Simulation summary

non-crystalline SrTiO (atomic ratio Sr:Ti:O = 20:20:60), F at an interstitial site (F_i) / HSE (remark: this method missed its lab check; a learned potential made the glass) / std. dev. over sites, vertical level vs. VBM, 0 → -1 0.22 eV
amorphous Sc2O3, interstitial C / HSE (remark: this method missed its lab check; a learned potential made the glass; often inside a band) / std. dev. over sites, vertical level vs. VBM, +2 → +3 0.16 eV
non-crystalline GaO (atomic ratio Ga:O = 40:60), Sn-for-Ga substitution (SnGa) / HSE (remark: this method missed its lab check; a learned potential made the glass; often inside a band) / std. dev. over sites, vertical level vs. VBM, 0 → -1 0.24 eV
non-crystalline SiNO (atomic ratio Si:N:O = 40:40:20), Br-for-N substitution (BrN) / HSE (remark: this method missed its lab check in oxides; a learned potential made the glass; only 3 of 6 sites gave a value) / std. dev. over sites, vertical level vs. VBM, -1 → 0 0.13 eV